Simulation summary

InYSSe (R3m)
functional: PET-OMat-S (machine-learned potential)
lowest zone-centre optic mode frequency (negative when imaginary): 46.17 cm⁻¹